First-principles data

ZrRu2 [P63/mmc], (10-10) surface, 13.3 Å film by GGA-PBEsol => work function 3.93 eV